tetragonal HfZrNbN$_{3}$ (space group I4mm, tetragonal) by PBEsol => lattice constant a 3.164 Å, lattice constant c 13.46 Å, density 9.972 g/cm³, mean distance to the nearest neighbour 2.204 Å, shortest distance between two atoms 2.159 Å